* GeScSb3S7 (P3m1), uniaxially strained by -1% along [0001]: HSE06 (remark: doubtful: it includes the strain energy of another functional's geometry) strain-induced change in total energy 1.548 meV/atom
* Zr2SiGe (Pmmm): LDA+SOC DOS within ~0.2 eV of EF 0.433 states/eV per atom
* Mg3HgS2Se2 (Cm): PBEsol (remark: doubtful: it includes the strain energy of another functional's geometry) formation enthalpy -1.0 eV atom⁻¹
* AgCu3Ni2Sn2 (Amm2), -3% (010) biaxial strain: PET-MAD-S 1.6 (machine-learned potential) strain-induced change in total energy 7.802 meV/atom, ⟨σ∥⟩ (tension positive) -1.978 GPa
* SnGe3Te4 (C2/m): PBE0 (remark: doubtful: the k-points may have missed a band edge, or a crossing of bands) computed E_gap 0.5 eV
* Ge2SbAlTe5 (P3m1), (0001) biaxial strain, ε∥ = +2%, ε⊥ = 0: optB86b-vdW computed E_gap 0.2 eV
* LaNiLi (P-62m): PBE atomic volume 21 A^3/atom
* HfZrTiS6, sheet: LDA conduction band minimum below the vacuum level 5.8 eV
* In2GaAlO6 (P-6m2): PBEsol Hill shear modulus 82.80 GPa, Young's modulus (Voigt–Reuss–Hill average) 217.1 GPa, C11 287.7 GPa, C12 152.7 GPa, C13 135.9 GPa
* ScVCu2 (P4/mmm): PBEsol net magnetic moment μ 0.4 μB per atom
* Ni2AgSn (Fm-3m), +1.2% biaxial strain in the (110) plane: PBEsol atomic volume 14 A^3/atom
* Y2SnTiO6 (R32): PW91 reciprocal of the direction-averaged inverse hole effective mass 2.873 m_e